Calculated properties

[WC] PuPt2 (Fd-3m), neutral missing Pu atom, supercell size: 24 atoms: electronic DOS in a window of about ±0.4 eV centered on the Fermi energy = 2.273 states/eV per atom, electron spin polarization in an energy window around E_F = 75.21 %, total magnetic moment per cell = 35.84 Bohr magnetons, largest single-site spin moment (m_max) = 4.891 Bohr magnetons
[vdW-DF-cx] Ta2PdC (R-3m): electronic DOS in a window of about ±0.4 eV centered on the Fermi energy = 0.553 states/eV per atom
[r2SCAN] La2TiZnAs2O2 (P-4m2): electronic DOS in a window of about ±0.4 eV centered on the Fermi energy = 0.487 states/eV per atom
[PBEsol] δ-Al3Ni2 (P-3m1), As substituting for Ni, 1 in 18: electronic DOS in a window of about ±0.4 eV centered on the Fermi energy = 0.249 states/eV per atom
[optPBE-vdW] LaVO3 (lanthanum vanadium trioxide) (R-3c) (remark: not the ground state): electronic DOS in a window of about ±0.4 eV centered on the Fermi energy = 0.487 states/eV per atom, electron spin polarization in an energy window around E_F = 88.14 %, largest single-site spin moment (m_max) = 1.727 Bohr magnetons [experiment: LaVO3 (phase not stated): ordered moment = 1.31 μB (for V, 4.2 K)]
[PBEsol] Ti3Co5 (Cmmm), Sc atom occupying a Ti lattice site (10-fold site), 1-in-12 replacement: electronic DOS in a window of about ±0.4 eV centered on the Fermi energy = 0.815 states/eV per atom, electron spin polarization in an energy window around E_F = -13.69 %, total magnetic moment per cell = 2.704 Bohr magnetons, largest single-site spin moment (m_max) = 0.477 Bohr magnetons
[r2SCAN+rVV10] TaNiSi (P-62m), neutral Ta vacancy, 27-atom cell: electronic DOS in a window of about ±0.4 eV centered on the Fermi energy = 0.538 states/eV per atom
[optB88-vdW] HfAgZn (P-62m): electronic DOS in a window of about ±0.4 eV centered on the Fermi energy = 0.583 states/eV per atom
[r2SCAN+D3(BJ)-ATM] TaPt3Se8 (P-3m1), neutral missing Se atom (site 2 of 4), supercell size: 36 atoms: electronic DOS in a window of about ±0.4 eV centered on the Fermi energy = 0.299 states/eV per atom
[rev-vdW-DF2] Nb5Te4 (I4/m), Se atom occupying a Te lattice site, 1-in-12 replacement: electronic DOS in a window of about ±0.4 eV centered on the Fermi energy = 0.646 states/eV per atom
[LDA] Au2In2SnSb (P-4m2), Pb atom occupying a Sb lattice site, 1-in-4 replacement: electronic DOS in a window of about ±0.4 eV centered on the Fermi energy = 0.420 states/eV per atom
[LDA] Au4Cu3In (C2/m): electronic DOS in a window of about ±0.4 eV centered on the Fermi energy = 0.301 states/eV per atom
[LDA] V12Al3Sn (Pmmm): electronic DOS in a window of about ±0.4 eV centered on the Fermi energy = 1.348 states/eV per atom
[HSE12s] AgZn7Ga4 (P-3m1): electronic DOS in a window of about ±0.4 eV centered on the Fermi energy = 0.273 states/eV per atom
[PBEsol] ZrSn2TeSSe4 (Cm): electronic DOS in a window of about ±0.4 eV centered on the Fermi energy = 0.202 states/eV per atom
[r2SCAN+D3(BJ)] Nb2W2S5Se3 (Pm), P substituting for Se (site 1 of 3), 1 in 6: electronic DOS in a window of about ±0.4 eV centered on the Fermi energy = 0.472 states/eV per atom
[PBEsol] LaCoGe (P4/nmm), neutral missing Ge atom, supercell size: 24 atoms: electronic DOS in a window of about ±0.4 eV centered on the Fermi energy = 0.929 states/eV per atom, electron spin polarization in an energy window around E_F = 2.40 %, largest single-site spin moment (m_max) = 0.159 Bohr magnetons
[r2SCAN+rVV10] TiCoAl4 (Amm2), neutral C interstitial, 36-atom cell: electronic DOS in a window of about ±0.4 eV centered on the Fermi energy = 0.509 states/eV per atom
[OFR2] Sr2Au3Zn4Al (P-4m2): electronic DOS in a window of about ±0.4 eV centered on the Fermi energy = 0.442 states/eV per atom
[PBEsol] Mg2Sc2Cu (I4/mmm), neutral Mg interstitial, 25-atom cell (remark: doubtful: the average over energy may be far from the value at the Fermi level itself, and can even change the other way): electronic DOS in a window of about ±0.4 eV centered on the Fermi energy = 0.863 states/eV per atom
[TM] ZrNi5Al4 (P4/mmm): electronic DOS in a window of about ±0.4 eV centered on the Fermi energy = 0.578 states/eV per atom
[r2SCAN+SOC] HfTiGe (P4/nmm), Nb substituting for Hf, 1 in 8: electronic DOS in a window of about ±0.4 eV centered on the Fermi energy = 0.706 states/eV per atom
[PBEsol] Ca2Au3InGa4 (P-4m2): electronic DOS in a window of about ±0.4 eV centered on the Fermi energy = 0.395 states/eV per atom
[HSE06] Ta4CuTe4Se4 (F-43m): electronic DOS in a window of about ±0.4 eV centered on the Fermi energy = 0.612 states/eV per atom
[PBEsol] TiRu6Si5 (C2/m): electronic DOS in a window of about ±0.4 eV centered on the Fermi energy = 0.186 states/eV per atom
[HSE06] Ba2Zn4In3Sn (C222), Cu atom occupying a Zn lattice site (site 2 of 3), 1-in-12 replacement: electronic DOS in a window of about ±0.4 eV centered on the Fermi energy = 0.378 states/eV per atom
[HSE06] HfSi (hafnium monosilicide) (Fm-3m): electronic DOS in a window of about ±0.4 eV centered on the Fermi energy = 0.180 states/eV per atom
[r2SCAN] YFe4Sn6 (I-42m): electronic DOS in a window of about ±0.4 eV centered on the Fermi energy = 0.509 states/eV per atom, electron spin polarization in an energy window around E_F = -14.20 %, largest single-site spin moment (m_max) = 2.566 Bohr magnetons
[r2SCAN+SOC] Y2Ir3PtSi4 (C222), As atom occupying a Si lattice site (site 3 of 3), 1-in-12 replacement: electronic DOS in a window of about ±0.4 eV centered on the Fermi energy = 0.417 states/eV per atom
[PBEsol] La2RuN3 (Immm): electronic DOS in a window of about ±0.4 eV centered on the Fermi energy = 0.665 states/eV per atom
[LDA] SrMgCu2Si2 (P-3m1), Sn atom occupying a Mg lattice site, 1-in-4 replacement: electronic DOS in a window of about ±0.4 eV centered on the Fermi energy = 0.399 states/eV per atom
[r2SCAN] BaCuMnSe3 (Cmcm), neutral Mn self-interstitial, supercell size: 36 atoms: electronic DOS in a window of about ±0.4 eV centered on the Fermi energy = 0.366 states/eV per atom, electron spin polarization in an energy window around E_F = 83.19 %, total magnetic moment per cell = 31 Bohr magnetons, largest single-site spin moment (m_max) = 4.329 Bohr magnetons